Calculated properties

Formula & Case & Functional & Remark & Result \\
\hline
amorphous TiO2 with 4.1 OH/nm² & reaction O-[C6H11]* + MoCl5 → O-MoCl4* + [C6H11]Cl at a full inhibitor layer of 3-hexyne (bound by hexyne + H* → C6H11*; 2.7 per nm²), 1.46 nm² supercell, gas pressure 10 Pa & transition-state theory on optB88-vdW//r2SCAN+rVV10 & not checked against measurements; an unconfirmed saddle; one patch of a glass that a learned potential made; the separated products may be too high; with estimated vibrations & log10 of the net rate per site in s⁻¹ at 250 °C, for this reaction in the absence of competing ones -4.8; log10 of the net rate per site in s⁻¹ at 400 °C, for this reaction in the absence of competing ones -4.1; log10 of the net rate per site in s⁻¹ at 550 °C, for this reaction in the absence of competing ones -3.6 \\
amorphous HfO2 with 6.7 OH/nm² & reaction O-H* + TiCl4 → O-TiCl3* + HCl, 1.19 nm² supercell, gas pressure 10 Pa & transition-state theory on ωB97M-V//r2SCAN+rVV10 & r2SCAN+rVV10 missed its lab check on sticking probabilities; includes a surface proton's move; one patch of a glass that a learned potential made; the adsorbed molecule has a nearly broken bond & log10 of the net rate per site in s⁻¹ at 150 °C, for this reaction in the absence of competing ones 2.6; log10 of the net rate per site in s⁻¹ at 250 °C, for this reaction in the absence of competing ones 4.1; log10 of the net rate per site in s⁻¹ at 350 °C, for this reaction in the absence of competing ones 4.2; log10 of the net rate per site in s⁻¹ at 450 °C, for this reaction in the absence of competing ones 4.2 \\
amorphous Si3N4, surface groups: 4.3 NH2/nm² + 4.3 NH/nm² & reaction [CH3O3S]* + Ru(tmm)(CO)3 → [CH3O3S]Ru(tmm)(CO)2* + CO (Ru(tmm)(CO)3 = tricarbonyl(trimethylenemethane)ruthenium) at a full inhibitor layer of methanesulfonic acid (bound by MeSO3H + NH2* → CH3SO3* + NH3; 3.4 per nm²), 1.16 nm² supercell, gas pressure 10 Pa & transition-state theory on ωB97M-V//r2SCAN+rVV10 & not checked against measurements; an unconfirmed saddle; its edge-sharing tetrahedra may be unusually reactive; one patch of a glass that a learned potential made; the slab has a lower form; with estimated vibrations & log10 of the net rate per site in s⁻¹ at 150 °C, for this reaction in the absence of competing ones -14.1; log10 of the net rate per site in s⁻¹ at 250 °C, for this reaction in the absence of competing ones -11.4; log10 of the net rate per site in s⁻¹ at 350 °C, for this reaction in the absence of competing ones -9.6 \\
W (110), bare & reaction ZrCl4 → ZrCl3* + Cl* at a full inhibitor layer of aniline (bound by aniline → C6H6N* + ½ H2; 2.0 per nm²), 1.48 nm² supercell, gas pressure 10 Pa & transition-state theory on rev-vdW-DF2//r2SCAN+rVV10 & not checked against measurements; no saddle was found; other bonds change too; the product can fall back, so it assumes a further step that takes 1 s; the products lie above the transition state; the reference layer relaxed to a lower form; with estimated vibrations & log10 of the net rate per site in s⁻¹ at 150 °C, for this reaction in the absence of competing ones -0.5; log10 of the net rate per site in s⁻¹ at 250 °C, for this reaction in the absence of competing ones -0.4; log10 of the net rate per site in s⁻¹ at 350 °C, for this reaction in the absence of competing ones -0.3 \\
amorphous Ta2O5 with 4.7 OH/nm² & reaction BuSH → SBu* + H* (by S-H scission; BuSH = butanethiol), 1.27 nm² supercell, gas pressure 10 Pa & transition-state theory on ωB97M-V//r2SCAN+rVV10 & r2SCAN+rVV10 missed its lab check on sticking probabilities; one patch of a glass that a learned potential made; the product can fall back, so it assumes a further step that takes 1 s; the slab has a lower form; with estimated vibrations & log10 of the net rate per site in s⁻¹ at 150 °C, for this reaction in the absence of competing ones -7.2; log10 of the net rate per site in s⁻¹ at 250 °C, for this reaction in the absence of competing ones -8.2; log10 of the net rate per site in s⁻¹ at 350 °C, for this reaction in the absence of competing ones -9.2; log10 of the net rate per site in s⁻¹ at 450 °C, for this reaction in the absence of competing ones -10.0 \\
Mo (110), bare & reaction Mo(PhEt)2 → Mo(PhEt)* + PhEt* (Mo(PhEt)2 = bis(ethylbenzene)molybdenum) at a full inhibitor layer of 3-hexyne (bound by hexyne → C6H9* + ½ H2; 3.3 per nm²), 1.54 nm² supercell, gas pressure 10 Pa & transition-state theory on r2SCAN+rVV10 & not checked against measurements; a structure isn't fully relaxed; a surface atom is drawn up, over an unknown barrier; from a constrained structure, not a true saddle; its electronic state is in doubt; the final products' energy is unknown; the inhibitors move aside, over an unknown barrier; with estimated vibrations & log10 of the net rate per site in s⁻¹ at 150 °C, for this reaction in the absence of competing ones -94.0; log10 of the net rate per site in s⁻¹ at 250 °C, for this reaction in the absence of competing ones -76.2; log10 of the net rate per site in s⁻¹ at 350 °C, for this reaction in the absence of competing ones -64.1 \\
amorphous SiO2 with 4.1 OH/nm² & reaction O-H* + Ta(NMe2)5 → O-Ta(NMe2)4* + HNMe2 (Ta(NMe2)5 = pentakis(dimethylamido)tantalum) at a full inhibitor layer of (dimethylamino)trimethylsilane (bound by SiMe3(NMe2) + H* → SiC3H9* + C2H7N; 2.8 per nm²), less one molecule per cell,, 1.45 nm² supercell, gas pressure 10 Pa & transition-state theory on optB88-vdW//r2SCAN+rVV10 & not checked against measurements; one patch of a glass that a learned potential made; the slab has a lower form; with estimated vibrations & log10 of the net rate per site in s⁻¹ at 150 °C, for this reaction in the absence of competing ones -1.3; log10 of the net rate per site in s⁻¹ at 250 °C, for this reaction in the absence of competing ones -1.9; log10 of the net rate per site in s⁻¹ at 350 °C, for this reaction in the absence of competing ones -2.4 \\
wurtzite CoO(0001) with 5.7 bridging OH per nm² (a model of cobalt's native oxide) & reaction O-H* + Ru(EtCp)2 → O-Ru(EtCp)* + EtCpH (Ru(EtCp)2 = bis(ethylcyclopentadienyl)ruthenium) at a full inhibitor layer of acetylacetone (enol) (bound by Hacac + OH* → C5H7O2* + H2O; 2.8 per nm²), 1.40 nm² cell, gas at 10 Pa & transition-state theory on r2SCAN+rVV10 & not checked against measurements; a higher saddle may lie on the way; an unconfirmed saddle; other bonds change too; with estimated vibrations & log10 of the net rate per site in s⁻¹ at 150 °C, for this reaction in the absence of competing ones -41.5; log10 of the net rate per site in s⁻¹ at 250 °C, for this reaction in the absence of competing ones -33.8; log10 of the net rate per site in s⁻¹ at 350 °C, for this reaction in the absence of competing ones -28.5 \\
Ru (0001), bare & reaction [C5H7O2]* + Ru(cymene)(chd) → [C5H7O2]Ru(cymene)* + chd (Ru(cymene)(chd) = (1,3-cyclohexadiene)(p-cymene)ruthenium) at a full inhibitor layer of acetylacetone (enol) (bound by Hacac → C5H7O2* + ½ H2; 2.5 per nm²), less one molecule per cell,, 1.57 nm² supercell, gas pressure 10 Pa & transition-state theory on r2SCAN+rVV10 & not checked against measurements; a spectator ligand has slipped on or left its metal; from a constrained structure, not a true saddle; other bonds change too; the true top may be higher; with estimated vibrations & log10 of the net rate per site in s⁻¹ at 150 °C, for this reaction in the absence of competing ones -2.9; log10 of the net rate per site in s⁻¹ at 250 °C, for this reaction in the absence of competing ones -2.7; log10 of the net rate per site in s⁻¹ at 350 °C, for this reaction in the absence of competing ones -2.6 \\
bare (001) face of TiSi2 in the C54 structure (Strukturbericht notation) & reaction HfCl4 → HfCl4* (between the inhibitors) at a full inhibitor layer of (dimethylamino)trimethylsilane (bound by SiMe3(NMe2) → SiC3H9* + C2H6N*; 1.3 per nm²), 1.57 nm² supercell, gas pressure 10 Pa & transition-state theory on optB88-vdW//r2SCAN+rVV10 & not checked against measurements; from a constrained structure, not a true saddle; the inhibitors move aside, over an unknown barrier; the slab has a lower form; the top may be a constrained point on the way into the layer; with estimated vibrations & log10 of the net rate per site in s⁻¹ at 150 °C, for this reaction in the absence of competing ones 4.1; log10 of the net rate per site in s⁻¹ at 250 °C, for this reaction in the absence of competing ones 4.0; log10 of the net rate per site in s⁻¹ at 350 °C, for this reaction in the absence of competing ones 2.7 \\
Si(100)-(2×1), with one Cl on each dimer atom & reaction SiH4 → SiH3* + H* (opening one of the surface's Si-Si bonds), 1.18 nm² cell, gas at 10 Pa & transition-state theory on r2SCAN+rVV10 & this method missed its lab check on sticking probabilities; the product can fall back, so it assumes a further step that takes 1 s; with estimated vibrations & log10 of the net rate per site in s⁻¹ at 150 °C, for this reaction in the absence of competing ones -25.1; log10 of the net rate per site in s⁻¹ at 250 °C, for this reaction in the absence of competing ones -20.0; log10 of the net rate per site in s⁻¹ at 350 °C, for this reaction in the absence of competing ones -17.3; log10 of the net rate per site in s⁻¹ at 450 °C, for this reaction in the absence of competing ones -16.5 \\
bare Cu(111) & reaction [CH3S]* + Ru(tmm)(CO)3 → [CH3S]Ru(tmm)(CO)2* + CO (Ru(tmm)(CO)3 = tricarbonyl(trimethylenemethane)ruthenium) at a full inhibitor layer of methanethiol (bound by MeSH → CH3S* + ½ H2; 6.1 per nm²), 1.48 nm² cell, gas at 10 Pa & transition-state theory on r2SCAN+rVV10 & not checked against measurements; an unconfirmed saddle; with estimated vibrations & log10 of the net rate per site in s⁻¹ at 150 °C, for this reaction in the absence of competing ones -18.4; log10 of the net rate per site in s⁻¹ at 250 °C, for this reaction in the absence of competing ones -15.0; log10 of the net rate per site in s⁻¹ at 350 °C, for this reaction in the absence of competing ones -12.6 \\
bare TiN(100) & reaction [C4H10N]* + Ru(tmm)(CO)3 → [C4H10N]Ru(tmm)(CO)2* + CO (Ru(tmm)(CO)3 = tricarbonyl(trimethylenemethane)ruthenium) at a full inhibitor layer of butylamine (bound by BuNH2 → C4H10N* + ½ H2; 5.6 per nm²), 1.78 nm² cell, gas at 10 Pa & transition-state theory on r2SCAN+rVV10 & not checked against measurements; from a constrained structure, not a true saddle; its electronic state is in doubt; the final products' energy is unknown; with estimated vibrations & log10 of the net rate per site in s⁻¹ at 150 °C, for this reaction in the absence of competing ones -42.4; log10 of the net rate per site in s⁻¹ at 250 °C, for this reaction in the absence of competing ones -34.8; log10 of the net rate per site in s⁻¹ at 350 °C, for this reaction in the absence of competing ones -29.6 \\
hydroxylated m-ZrO2(-111) with 4.5 bridging OH/nm² & reaction C4H9S* → C4H8 + S* + H* at a full inhibitor layer of butanethiol (bound by BuSH + OH* → C4H9S* + H2O; 3.0 per nm²), simulation cell cross-section 1.33 nm² & transition-state theory on rev-vdW-DF2//r2SCAN+rVV10 & r2SCAN+rVV10 missed its lab check on layers' densities and losses; the loss may only thin the layer; with estimated vibrations & log10 of the net rate per site in s⁻¹ at 150 °C, for this reaction in the absence of competing ones -12.3; log10 of the net rate per site in s⁻¹ at 250 °C, for this reaction in the absence of competing ones -7.5; log10 of the net rate per site in s⁻¹ at 350 °C, for this reaction in the absence of competing ones -4.1; log10 of the net rate per site in s⁻¹ at 450 °C, for this reaction in the absence of competing ones -1.7 \\
amorphous WO3 with 4.1 OH/nm² (model of the native oxide on W) & reaction C2H3O2* + H2O → AcOH + OH* at a full inhibitor layer of acetic acid (bound by AcOH + OH* → C2H3O2* + H2O; 3.4 per nm²), 1.46 nm² supercell, gas pressure 10 Pa & transition-state theory on HSE06-D3(BJ)//r2SCAN+rVV10 & r2SCAN+rVV10 missed its lab check on layers' densities and losses; a higher saddle may lie on the way; one patch of a glass that a learned potential made; other bonds change too; the loss may only thin the layer & log10 of the net rate per site in s⁻¹ at 150 °C, for this reaction in the absence of competing ones -11.4; log10 of the net rate per site in s⁻¹ at 250 °C, for this reaction in the absence of competing ones -9.2; log10 of the net rate per site in s⁻¹ at 350 °C, for this reaction in the absence of competing ones -7.6; log10 of the net rate per site in s⁻¹ at 450 °C, for this reaction in the absence of competing ones -6.5 \\
amorphous Al2O3 with 7.2 OH/nm² & reaction AlMe3 → AlMe2* + Me* (AlMe3 = trimethylaluminium) at a full inhibitor layer of aniline (bound by aniline + OH* → C6H6N* + H2O; 4.5 per nm²), less one molecule per cell,, 1.11 nm² supercell, gas pressure 10 Pa & transition-state theory on r2SCAN+rVV10 & not checked against measurements; one patch of a glass that a learned potential made; the product can fall back, so it assumes a further step that takes 1 s; the slab has a lower form; with estimated vibrations & log10 of the net rate per site in s⁻¹ at 150 °C, for this reaction in the absence of competing ones -2.2; log10 of the net rate per site in s⁻¹ at 250 °C, for this reaction in the absence of competing ones -4.7; log10 of the net rate per site in s⁻¹ at 350 °C, for this reaction in the absence of competing ones -6.4 \\
disordered RuO2 layer on Ru(0001), with 3.8 OH per nm² (a model of ruthenium's native oxide) & reaction OH* + aniline → NHPh* + H2O, 1.57 nm² cell, gas at 10 Pa & transition-state theory on rev-vdW-DF2//r2SCAN+rVV10 & this method missed its lab check on sticking probabilities; a lower path may exist; its electronic state is in doubt; no saddle was found; one patch of a glass that a learned potential made & log10 of the net rate per site in s⁻¹ at 150 °C, for this reaction in the absence of competing ones -1.1; log10 of the net rate per site in s⁻¹ at 250 °C, for this reaction in the absence of competing ones 1.7; log10 of the net rate per site in s⁻¹ at 350 °C, for this reaction in the absence of competing ones 2.0; log10 of the net rate per site in s⁻¹ at 450 °C, for this reaction in the absence of competing ones 2.1 \\
native oxide of molybdenum, modeled as amorphous MoO3 with 4.1 OH per nm² & reaction Hf(NMe2)4 → Hf(NMe2)3* + NMe2* (Hf(NMe2)4 = tetrakis(dimethylamido)hafnium) at a full inhibitor layer of (dimethylamino)trimethylsilane (bound by SiMe3(NMe2) + H* → SiC3H9* + C2H7N; 2.7 per nm²), less one molecule per cell,, 1.46 nm² supercell, gas pressure 10 Pa & transition-state theory on rev-vdW-DF2//r2SCAN+rVV10 & not checked against measurements; from a constrained structure, not a true saddle; one patch of a glass that a learned potential made; the product can fall back, so it assumes a further step that takes 1 s; with estimated vibrations & log10 of the net rate per site in s⁻¹ at 150 °C, for this reaction in the absence of competing ones -8.3; log10 of the net rate per site in s⁻¹ at 250 °C, for this reaction in the absence of competing ones -9.8; log10 of the net rate per site in s⁻¹ at 350 °C, for this reaction in the absence of competing ones -10.8 \\
Pt (111), bare & reaction HfCp2Me2 → Hf(C5H5)2Me* + Me* (HfCp2Me2 = bis(cyclopentadienyl)dimethylhafnium), 1.07 nm² supercell, gas pressure 10 Pa & transition-state theory on rev-vdW-DF2//r2SCAN+rVV10 & this method missed its lab check on sticking probabilities; a lower path may exist; a lower, reacted state exists; its electronic state is in doubt; with estimated vibrations & log10 of the net rate per site in s⁻¹ at 150 °C, for this reaction in the absence of competing ones 4.1; log10 of the net rate per site in s⁻¹ at 250 °C, for this reaction in the absence of competing ones 4.1; log10 of the net rate per site in s⁻¹ at 350 °C, for this reaction in the absence of competing ones 4.1; log10 of the net rate per site in s⁻¹ at 450 °C, for this reaction in the absence of competing ones 3.7 \\